The reaction H(g) → H(surface) on H/c-TaN(100) (cubic phase) with 15.6 H atoms nm⁻² adsorbed on the originally clean surface (lateral cell area of 0.77 nm²) was studied in rev-vdW-DF2//r2SCAN+rVV10 (remark: not checked against measurements; a rebuilt layer, which a real surface needn't reach; r2SCAN+rVV10's magnetism here may be an artefact; the slab may be too thin; the starting surface has a lower form), where its cumulative average reaction energy up to this coverage, starting from zero equals -2.75 eV.

Within HSE, a substitutional Cl impurity at the O site next to a substitutional Zn impurity at the Ga site (Cl_O–Zn_Ga) in β-gallium sesquioxide (charge +1, spin 1/2, on the Ga site with 4 O at a mean 1.84 Å and the O site with 3 Ga at a mean 1.91 Å, about C1 symmetry, nucleus: O with 3 Ga at 1.88 to 2.08 Å, 2.34 Å from the atom with the most spin) is found to have an a_iso(¹⁷O) of -61.0 MHz, an axial component of the ¹⁷O hyperfine tensor, (A∥ − A_iso)/2 of -53.0 MHz, an electric quadrupole interaction constant eQV_zz/h of O-17 of -1.09 MHz, a ηQ of 0.50, a spin density integrated over the atom's Voronoi cell of 0.318 electrons and a local s-channel spin population (PAW-sphere projection) of 0.010 electrons.

the reaction Al(CH3CH(CH2)CH3)3(g) + 1/2 [Cu(iPr-amd)]2(g) → CuAl(s) + HiPr-amd(g) + 3 CH3C(CH2)CH3(g) + H2(g) (HiPr-amd: N,N'-diisopropylacetamidine, iPr-amd: N,N'-diisopropylacetamidinate) was studied in optB88-vdW//rev-vdW-DF2 (remark: this method missed its lab check, putting depositions too far uphill), where its reaction energy without zero-point or thermal corrections equals 1.18 eV, its ΔrG at 200 °C, pi = 1 bar for every gas equals -1.80 eV, its ΔrG at 300 °C, pi = 1 bar for every gas equals -2.35 eV and its ΔrG at 400 °C, pi = 1 bar for every gas equals -2.90 eV.

Within scalar-relativistic CCSD(T), a single gas-phase pair of neutral Fe and W atoms (lowest-energy state found, zero impact parameter, as a function of c.m. collision energy) (remark: not checked against measurements) is found to have a minimum interatomic separation R_min in a collision at 300 eV of 0.840 angstrom, a minimum interatomic separation R_min in a collision at 1000 eV of 0.637 angstrom and a minimum interatomic separation R_min in a collision at 3000 eV of 0.4625 angstrom.